ilmenite-type lithium metaniobate (R-3) (-0.75% biaxial strain in the (0001) plane) was studied in PBEsol, where its strain normal to the (0001) plane equals 0.265 %.
β-tridymite silicon(IV) oxide (+1% biaxial strain in the (0001) plane) was studied in PBEsol, where its strain normal to the (0001) plane equals -0.728 %.
BST 50/50 (R3m) (-0.8% biaxial strain in the (0001) plane) was studied in PBE, where its strain normal to the (0001) plane equals 0.298 %.
Within r2SCAN, α-gallium sesquioxide (R-3c) (-2.4% biaxial strain in the (0001) plane) is found to have a strain normal to the (0001) plane of 1.794 %.